At the r²SCAN level, olivine-type Mg$_{2}$SiSe$_{4}$ shows an enthalpy of formation of -1.08 eV per atom.
According to r²SCAN, a (1 0 2)-oriented tetragonal silver thiogallate surface (S-terminated, with Ag$_{2}$Ga$_{2}$S$_{2}$ beneath) has an occupied surface-state level above the bulk VBM of 0.28 eV and a directionally averaged tensile surface stress of 0.2 N/m.